Calculated properties

hexagonal Al2NP (P-6m2, #187) was studied in rSCAN (remark: doubtful: it includes the strain energy of another functional's geometry), where its formation energy equals 0.0 eV per atom.

rhombohedral GaIn2ScO6 (R3, #146) was studied in vdW-DF-cx (remark: doubtful: it includes the strain energy of another functional's geometry), where its formation energy equals -2.3 eV per atom.